Computed values

| crystal | space group | functional | net magnetization [μ_B/atom] |
|---|---|---|---|
| P2SrW2 | I4/mmm | PBE | 0.00 |